{"compound": "Mg4AuAs3", "space_group": "P-6m2, hexagonal", "method": "DFT-LDA", "remark": "doubtful: it includes the strain energy of another functional's geometry", "formation enthalpy [eV per atom]": -0.27}